gaseous [VPh4]2 by ωB97M(2)//PBE0-D3(BJ) (remark: a ground state's spin is unsure) -> energy of the broken-symmetry singlet relative to the triplet 0.2 kJ/mol
gaseous NiCl2(tmeda), tmeda: tetramethylethylenediamine by PBE0-D3(BJ) -> energy of the broken-symmetry singlet relative to the triplet 69.0 kJ/mol
gaseous TiMe2 by ωB97M-V//PBE0-D3(BJ) -> energy of the broken-symmetry singlet relative to the triplet 30.5 kJ/mol
gaseous [V(vinyl)4]2 by ωB97M(2)//PBE0-D3(BJ) (remark: a ground state's spin is unsure; a species has a lower, rearranged form) -> energy of the broken-symmetry singlet relative to the triplet 1.9 kJ/mol
gaseous TaI3 by r²SCAN-D4//PBE0-D3(BJ) -> energy of the broken-symmetry singlet relative to the triplet 11.2 kJ/mol
gaseous IrF by ωB97M(2)//PBE0-D3(BJ) (remark: spin-orbit coupling is treated only roughly) -> energy of the broken-symmetry singlet relative to the triplet 31.4 kJ/mol
gaseous MoCl4 by r²SCAN-D4//PBE0-D3(BJ) -> energy of the broken-symmetry singlet relative to the triplet 39.8 kJ/mol
gaseous [WF5]2 by r²SCAN-D4//PBE0-D3(BJ) (remark: a ground state's spin is unsure) -> energy of the broken-symmetry singlet relative to the triplet 0.9 kJ/mol
gaseous [Mo(OEt)5]2 by r²SCAN-D4//PBE0-D3(BJ) (remark: a ground state's spin is unsure) -> energy of the broken-symmetry singlet relative to the triplet -1.1 kJ/mol
gaseous CoBr by PBE0-D3(BJ) -> energy of the broken-symmetry singlet relative to the triplet 75.0 kJ/mol
gaseous Ru(dmae)2, dmae: 2-dimethylaminoethoxo by ωB97M-V//PBE0-D3(BJ) (remark: a ground state's spin is unsure) -> energy of the broken-symmetry singlet relative to the triplet 8.8 kJ/mol
gaseous Mo(OEt)4 by ωB97M(2)//PBE0-D3(BJ) -> energy of the broken-symmetry singlet relative to the triplet 12.1 kJ/mol